Relaxed structures from a DFT study of Al(CH3)3 adsorbed on Al-terminated θ-CuAl2(001) precovered with 1.1 iPr-amd per nm²

They can include metastable forms and reference structures, such as a clean host or a free molecule. Learned potentials proposed many of the starting structures, and made any amorphous part.

A slab (Al81C19Cu30H43N4), relaxed in rev-vdW-DF2 with the first 60 atoms held:
177
Lattice="13.5152 0 0 0 13.5152 0 0 0 32.5" pbc="T T F"
Al 2.275 0.068 6
Al 5.474 0.428 6
Al 13.447 2.275 6
Al 3.131 2.635 6
Al 7.681 2.771 6
Al 10.88 3.131 6
Al 5.338 4.978 6
Al 8.537 5.338 6
Al 13.087 5.474 6
Al 2.771 5.834 6
Al 10.744 7.681 6
Al 0.428 8.041 6
Al 4.978 8.177 6
Al 8.177 8.537 6
Al 2.635 10.384 6
Al 5.834 10.744 6
Al 10.384 10.88 6
Al 0.068 11.24 6
Al 8.041 13.087 6
Al 11.24 13.447 6
Cu 0 0 7.218
Cu 9.461 1.352 7.218
Cu 5.406 2.703 7.218
Cu 1.352 4.055 7.218
Cu 10.812 5.406 7.218
Cu 6.758 6.758 7.218
Cu 2.703 8.109 7.218
Cu 12.164 9.461 7.218
Cu 8.109 10.812 7.218
Cu 4.055 12.164 7.218
Al 3.987 0.924 8.435
Al 7.186 1.284 8.435
Al 11.736 1.419 8.435
Al 1.419 1.779 8.435
Al 9.393 3.627 8.435
Al 12.591 3.987 8.435
Al 3.627 4.122 8.435
Al 6.826 4.482 8.435
Al 1.284 6.33 8.435
Al 4.482 6.69 8.435
Al 9.033 6.826 8.435
Al 12.232 7.186 8.435
Al 6.69 9.033 8.435
Al 9.889 9.393 8.435
Al 0.924 9.529 8.435
Al 4.122 9.889 8.435
Al 12.096 11.736 8.435
Al 1.779 12.096 8.435
Al 6.33 12.232 8.435
Al 9.529 12.591 8.435
Cu 0 0 9.653
Cu 9.461 1.352 9.653
Cu 5.406 2.703 9.653
Cu 1.352 4.055 9.653
Cu 10.812 5.406 9.653
Cu 6.758 6.758 9.653
Cu 2.703 8.109 9.653
Cu 12.164 9.461 9.653
Cu 8.109 10.812 9.653
Cu 4.055 12.164 9.653
Al 0.133 11.209 10.725
Al 2.284 0.111 10.805
Al 5.492 0.419 10.827
Al 13.419 2.278 10.782
Al 7.693 2.827 10.782
Al 10.89 3.114 10.783
Al 5.326 5.014 10.808
Al 2.779 5.847 10.786
Al 10.725 7.692 10.785
Al 0.419 8.002 10.799
Al 4.971 8.157 10.85
Al 8.195 8.547 10.782
Al 5.804 10.688 10.764
Al 8.057 13.082 10.829
Al 3.128 2.665 10.876
Al 8.554 5.376 10.872
Al 13.079 5.454 10.878
Al 2.674 10.365 10.867
Al 10.375 10.899 10.876
Al 11.209 13.432 10.879
Cu 13.465 0.049 12.117
Cu 9.422 1.321 12.079
Cu 2.723 8.132 12.136
Cu 12.108 9.436 12.109
Cu 8.113 10.853 12.075
Cu 5.377 2.75 12.15
Cu 1.331 4.06 12.162
Cu 10.814 5.411 12.162
Cu 6.76 6.77 12.16
Cu 4.035 12.119 12.174
Al 7.145 1.266 13.048
Al 12.476 3.652 13.04
Al 3.702 4.477 13.019
Al 9.135 7.163 13.036
Al 6.61 9.117 12.963
Al 12.151 11.706 12.952
Al 1.683 12.032 12.99
Al 3.912 0.942 13.092
Al 1.42 1.773 13.109
Al 9.424 3.579 13.097
Al 6.948 4.458 13.053
Al 1.276 6.362 13.113
Al 12.284 7.176 13.099
Al 0.878 9.529 13.058
Al 6.328 12.248 13.053
Al 11.522 1.13 13.396
Al 9.922 9.716 13.382
Al 4.056 9.888 13.39
Al 4.545 7.044 13.451
Al 9.193 12.68 13.563
N 9.984 11.128 14.796
C 11.206 12.016 14.765
N 10.706 13.447 14.793
H 5.52 5.63 15.196
H 2.855 11.441 15.177
N 4.712 7.5 15.349
N 3.875 9.682 15.335
H 7.529 9.963 15.504
H 9.158 2.161 15.579
H 7.372 7.134 15.734
H 12.642 10.667 15.662
H 13.139 12.368 15.666
C 12.277 11.696 15.803
H 5.095 12.082 15.839
H 7.511 11.696 15.903
H 8.303 0.656 15.993
H 11.71 2.315 15.992
C 5.372 6.348 16.031
C 4.316 8.604 16.005
H 9.659 8.583 15.993
C 3.301 10.874 16.018
C 10.481 0.521 16.164
C 7.938 10.722 16.192
C 9.464 10.747 16.158
C 9.166 1.29 16.255
H 12.612 0.88 16.532
C 6.792 6.639 16.528
H 1.447 9.844 16.504
C 11.649 1.404 16.611
H 3.473 5.463 16.613
C 10.023 9.402 16.636
H 11.12 9.379 16.619
C 4.345 11.831 16.605
H 7.295 5.686 16.763
H 9.787 11.516 16.875
H 11.94 11.791 16.852
H 3.85 12.769 16.905
H 10.413 13.203 16.878
C 4.49 5.576 17.02
C 2.117 10.595 16.952
H 1.541 11.524 17.082
H 4.909 4.567 17.158
H 7.586 10.48 17.208
H 9.017 1.662 17.281
H 6.837 7.268 17.429
C 4.347 8.619 17.517
H 4.873 11.433 17.483
H 11.513 1.717 17.658
H 9.69 9.195 17.666
H 5.186 8.036 17.901
H 3.423 8.174 17.913
H 4.433 9.632 17.912
H 4.42 6.044 18.01
H 2.412 10.249 17.95
H 1.316 8.366 19.534
H 2.476 7.146 20.059
H 3.29 10.992 20.201
C 1.698 7.839 20.425
H 0.881 7.219 20.822
H 4.649 10.059 20.828
C 3.673 10.495 21.107
Al 2.459 9.085 21.744
H 3.874 11.273 21.859
C 2.025 8.905 23.65
H 1.007 9.286 23.844
H 2.022 7.852 23.977
H 2.706 9.464 24.307

A slab (Al80C16Cu30H34N4), relaxed in rev-vdW-DF2 with the first 60 atoms held:
164
Lattice="13.5152 0 0 0 13.5152 0 0 0 27.5" pbc="T T F"
Al 2.275 0.068 6
Al 5.474 0.428 6
Al 13.447 2.275 6
Al 3.131 2.635 6
Al 7.681 2.771 6
Al 10.88 3.131 6
Al 5.338 4.978 6
Al 8.537 5.338 6
Al 13.087 5.474 6
Al 2.771 5.834 6
Al 10.744 7.681 6
Al 0.428 8.041 6
Al 4.978 8.177 6
Al 8.177 8.537 6
Al 2.635 10.384 6
Al 5.834 10.744 6
Al 10.384 10.88 6
Al 0.068 11.24 6
Al 8.041 13.087 6
Al 11.24 13.447 6
Cu 0 0 7.218
Cu 9.461 1.352 7.218
Cu 5.406 2.703 7.218
Cu 1.352 4.055 7.218
Cu 10.812 5.406 7.218
Cu 6.758 6.758 7.218
Cu 2.703 8.109 7.218
Cu 12.164 9.461 7.218
Cu 8.109 10.812 7.218
Cu 4.055 12.164 7.218
Al 3.987 0.924 8.435
Al 7.186 1.284 8.435
Al 11.736 1.419 8.435
Al 1.419 1.779 8.435
Al 9.393 3.627 8.435
Al 12.591 3.987 8.435
Al 3.627 4.122 8.435
Al 6.826 4.482 8.435
Al 1.284 6.33 8.435
Al 4.482 6.69 8.435
Al 9.033 6.826 8.435
Al 12.232 7.186 8.435
Al 6.69 9.033 8.435
Al 9.889 9.393 8.435
Al 0.924 9.529 8.435
Al 4.122 9.889 8.435
Al 12.096 11.736 8.435
Al 1.779 12.096 8.435
Al 6.33 12.232 8.435
Al 9.529 12.591 8.435
Cu 0 0 9.653
Cu 9.461 1.352 9.653
Cu 5.406 2.703 9.653
Cu 1.352 4.055 9.653
Cu 10.812 5.406 9.653
Cu 6.758 6.758 9.653
Cu 2.703 8.109 9.653
Cu 12.164 9.461 9.653
Cu 8.109 10.812 9.653
Cu 4.055 12.164 9.653
Al 2.3 0.1 10.76
Al 5.492 0.43 10.82
Al 13.459 2.277 10.812
Al 3.152 2.627 10.834
Al 7.685 2.778 10.805
Al 10.913 3.123 10.805
Al 5.314 4.964 10.786
Al 8.512 5.319 10.817
Al 13.097 5.508 10.78
Al 2.791 5.812 10.776
Al 10.719 7.694 10.803
Al 8.179 8.526 10.822
Al 2.593 10.387 10.778
Al 5.816 10.688 10.781
Al 10.412 10.884 10.779
Al 0.069 11.224 10.85
Al 8.056 13.086 10.825
Al 11.251 13.41 10.788
Al 0.438 8.065 10.866
Al 4.944 8.141 10.891
Cu 9.508 1.314 12.132
Cu 5.399 2.663 12.123
Cu 1.423 4.01 12.149
Cu 10.78 5.391 12.117
Cu 12.195 9.457 12.126
Cu 8.141 10.797 12.116
Cu 4.09 12.204 12.113
Cu 13.493 13.47 12.124
Cu 6.71 6.749 12.155
Cu 2.666 8.096 12.191
Al 11.802 1.52 13.03
Al 1.57 1.645 12.961
Al 1.177 6.29 13.009
Al 4.338 6.303 13.033
Al 1.808 12 12.974
Al 6.407 12.283 12.983
Al 9.825 12.469 13.001
Al 7.228 1.257 13.071
Al 9.311 3.614 13.063
Al 12.619 4.012 13.084
Al 6.812 4.455 13.1
Al 9.026 6.903 13.068
Al 12.214 7.153 13.074
Al 6.603 9.075 13.076
Al 9.921 9.384 13.102
Al 4.102 9.911 13.084
Al 4.128 0.865 13.351
Al 0.879 9.503 13.366
Al 12.357 11.578 13.406
Al 3.607 3.692 13.493
H 5.122 12.633 15.064
H 11.866 13.281 15.116
H 1.529 7.728 15.178
N 4.321 0.978 15.296
H 2.444 4.923 15.318
N 0.568 9.524 15.31
N 12.818 11.485 15.301
N 3.49 3.161 15.38
H 0.639 0.29 15.761
H 0.818 3.212 15.788
H 3.2 9.343 15.883
H 2.896 12.229 15.88
C 4.817 13.245 15.936
C 3.929 2.048 16.001
C 1.251 8.405 16.011
C 13.45 10.506 15.971
C 12.293 12.711 15.968
C 2.715 4.199 16.116
H 6.811 0.534 16.255
H 12.894 7.382 16.423
H 10.377 11.801 16.432
C 13.378 0.124 16.525
C 1.369 3.668 16.625
H 4.432 5.419 16.63
C 2.594 8.809 16.632
C 3.717 12.403 16.596
H 12.926 1.099 16.764
H 6.576 12.391 16.845
C 6.1 13.381 16.766
C 0.351 7.552 16.911
H 3.155 7.912 16.929
H 4.136 11.422 16.87
C 11.091 12.497 16.896
H 0.755 4.492 17.018
H 10.577 13.461 17.039
C 3.521 5.036 17.116
H 0.822 6.57 17.057
H 1.457 2.913 17.419
H 2.916 5.897 17.432
H 0.354 13.267 17.436
C 4.038 2.024 17.511
H 2.502 9.456 17.516
C 13.402 10.499 17.483
H 3.286 12.849 17.503
H 5.939 0.238 17.785
H 4.99 2.494 17.803
H 12.488 9.979 17.812
H 4.03 1.01 17.907
H 0.175 7.979 17.906
H 0.743 9.988 17.922
H 13.369 11.51 17.888
H 11.358 12.113 17.889
H 3.234 2.578 17.994
H 3.816 4.498 18.024
